First-principles data

formula & system & functional & mean density of states in a window of roughly ±0.4 eV centred on E$_{F}$ [states/eV per atom] \\
\hline
hexagonal zirconium monoxide & Sb dopant on a Zr site ($\mathrm{Sb_{Zr}}$) (6-fold site), with 11.1% antimony & r²SCAN+SOC & 0.183 \\